crystal	symmetry	case	theory	remark	result
non-crystalline SiBCN with 8 atom % H (represented by Si28B24N54C8H10)	-	reaction Si-C + CH3OH → Si-OCH3 + H-C of one molecule with one Si-C bond, at a typical Si–C linkage of 1.9 Å, target Si bonded to 3 N and 1 C, leaving C to 2 B and 2 Si, with Si–C–X angles of 99°, 107° and 119°	r2SCAN+rVV10	barely checked against measurements; the glass is a bond-switching model; other bonds change too; this glass's gap and easiest reactions may be those of defects; probably about 0.2 eV too low, to judge by coupled cluster on molecules; the highest of 2 saddles	transition-state energy (relative to the free gas and the empty glass) 6.05 eV
Y,V:HfO2, orthorhombic Pbcn, 3.12% Y + 3.12% V on cation sites	-	fully relaxed Hf30YVO64 supercell, one special quasi-random structure	HSE06 on r2SCAN+rVV10 geometries	not checked against measurements	highest filled level relative to the polar Pca21 phase's (aligned at the anions) -0.39 eV; lowest empty level relative to the polar Pca21 phase's (aligned at the anions) 0.23 eV
HF-containing peracetic acid (aq) oxidation of the Si-Ge bond of Si(GeH3)2(OH)-GeH3 (SiGe cluster model)	-	3 extra waters included explicitly, relative to the preassociated etchant at 1 M, multistep oxidation path	PBE0-D3(BJ)/SMD//B3LYP-D4	this method missed its lab check	Gibbs energy of the reactant complex relative to the separated reactants (25 °C) 11.1 kJ/mol; Gibbs energy of the first transition state relative to the separated reactants (Si-O forms and H transfer, 25 °C) 75.4 kJ/mol; Gibbs energy of the intermediate relative to the separated reactants (adduct, 25 °C) 68.2 kJ/mol; Gibbs energy of the second transition state relative to the separated reactants (Ge-O forms, Si-Ge breaks, O-O breaks and 2 H transfers, 25 °C) 72.5 kJ/mol; Gibbs energy of the product complex relative to the separated reactants (25 °C) -417.3 kJ/mol
zinc blende GaP	-	platinum incorporated on the gallium sublattice (PtGa), charge -3, atom: P with 1 Pt at 2.30 Å and 3 Ga at 2.30 to 2.31 Å, 2.3 Å from the defect	r2SCAN ΔSCF	such values missed their lab check, which had only other elements; one k-point can split like atoms by about 0.3 eV	core-level P 2p binding-energy shift (relative to the perfect crystal) -1.17 eV; initial-state part of the P 2p shift (relative to the perfect crystal) -1.16 eV; final-state (screening) part of the P 2p shift (relative to the perfect crystal) -0.01 eV
a free-standing (001) film of 6 cation layers cut from monoclinic (P21/c) Hf0.5Zr0.5O2	-	Hf and Zr in alternate planes, 2×1 cell, bare, doped with 1 Ca for Hf and 1 O vacancy per 53 Å² cell, dopants in the middle layers	r2SCAN+rVV10	not checked against measurements	mean change on doping in the bond vectors of cation layer 1 (counted from the face with the higher vacuum level before doping) 0.25 Å; mean change on doping in the bond vectors of cation layer 2 (counted from the face with the higher vacuum level before doping) 0.32 Å; mean change on doping in the bond vectors of cation layer 3 (counted from the face with the higher vacuum level before doping) 0.44 Å; mean change on doping in the bond vectors of cation layer 4 (counted from the face with the higher vacuum level before doping) 0.27 Å; mean change on doping in the bond vectors of cation layer 5 (counted from the face with the higher vacuum level before doping) 0.12 Å; mean change on doping in the bond vectors of cation layer 6 (counted from the face with the higher vacuum level before doping) 0.07 Å
amorphous Ga2O3 (a-Ga2O3)	-	H atom (neighbours Ga at 1.63 Å (which has 5 O), Ga at 1.65 Å (4 O); nearest O at 2.40 and 2.43 Å) at an O vacancy holding one H (charge 0; as H on metal; the missing O was bonded to 3 Ga; nearest metals Ga at 1.5 Å, Ga at 2.0 Å, Ga at 3.0 Å, Ga at 3.2 Å and Ga at 3.3 Å)	r²SCAN	a learned potential made the glass; this form is never the stable one in HSE06	net s spin on the atom (in its PAW sphere) 0.001 electrons
interstitial Cl in amorphous In-Ga oxide (In:Ga = 2:1)	-	Fermi level at the conduction band minimum, against ½Cl2	HSE06 (relaxed in HSE06)	a learned potential made the glass; not checked against measurements	standard deviation over sites of the formation energy (charge -1) 0.31 eV
reaction Zr(CH3O)(MeCp)(CH3)* → Zr(CH3O)(MeCp)* + CH3* on Si-terminated ZrSi2(021) (axes c < a < b)	-	-	harmonic transition-state theory on rev-vdW-DF2	this method missed its lab check on barriers; DFT didn't follow the whole path	log10 of the forward rate constant in s⁻¹ (200 °C) 9.0; log10 of the forward rate constant in s⁻¹ (300 °C) 9.6; log10 of the forward rate constant in s⁻¹ (400 °C) 10.0; log10 of the backward rate constant in s⁻¹ (300 °C, per site at unit coverages) 0.4
Si monovacancy near the interface between Si4O5N2 and Si(001)	-	2.1 Å from interface 1 into the Si, bonded to 4 Si atoms	HSE	one site in one model; a nearby site is lower; a lower state of another sort isn't counted; a broken-symmetry spin state; this method missed its lab check	effective correlation energy U (charge +1) 0.55 eV; effective correlation energy U (charge 0) 0.40 eV; effective correlation energy U (charge -1) 0.65 eV
the reaction Pt(CH3)2(CO)2* → Pt(CH3)2(CO)* + CO* on Si-terminated PtSi(011) (axes b < a < c) precovered with 3.8 N(CH3)2 per nm²	-	1.58 nm² cell	harmonic transition-state theory on rev-vdW-DF2	this method missed its lab check on clean surfaces' barriers; may be too fast, as any rise to the separated fragments isn't counted	log10 of the forward rate constant in s⁻¹ (200 °C) 8.7; log10 of the forward rate constant in s⁻¹ (300 °C) 9.6; log10 of the forward rate constant in s⁻¹ (400 °C) 10.2; log10 of the reaction probability per collision from the gas (300 °C, if the layer doesn't block it) -3.9
InGaZnO4	P2/m	tungsten incorporated on the gallium sublattice (WGa), Ga and Zn ordered in rows, charge +2, spin 1/2, about Cs symmetry, nucleus: Ga with 4 O at 1.87 to 1.92 Å, 3.26 Å from the atom with the most spin	HSE	sensitive to the k-mesh	quadrupole coupling eQVzz/h of ⁶⁹Ga -11.3 MHz; field-gradient asymmetry η 0.81; net spin on the atom (in its Voronoi cell) 0.015 electrons; net s spin on the atom (in its PAW sphere) 0.009 electrons; net p spin on the atom (in its PAW sphere) 0.006 electrons; net d spin on the atom (in its PAW sphere) 0.001 electrons
amorphous ZrO2	-	reaction Zr-O + CH3OH → Zr-OCH3 + H-O of one molecule with one Zr-O bond, at one 2.02 Å bond picked for a low transition state, with the attacked Zr bonded to 6 O, and the leaving O to 3 Zr at angles of 130° and 132° to the bond	r2SCAN+rVV10	not checked against measurements; a learned potential made the glass; other bonds change too; the search is unsure in glasses with a metal	energy of the molecule beside the bond before it reacts (relative to the free gas and the empty glass) 0.27 eV